Eu2Ti2O7 pyrochlore
functional: r2SCAN
me*: 8.40 m₀

Sr2NpO5 in C2/c
functional: r2SCAN
me*: 5.50 m₀

LiCuSe in Pnma
functional: r2SCAN
me*: 0.21 m₀

U2H2BrCl3 in P3m1
functional: r²SCAN+rVV10
me*: 14.00 m₀

LiTlCl4 in C2/m
functional: r²SCAN+rVV10
me*: 0.56 m₀

Sr4SnI4 in C2/m
functional: r²SCAN+rVV10
me*: 0.41 m₀

C8H9BrN2O in P2_1
functional: r²SCAN+rVV10
me*: 2.30 m₀

FrCl in Fm-3m
functional: r²SCAN+rVV10
me*: 0.36 m₀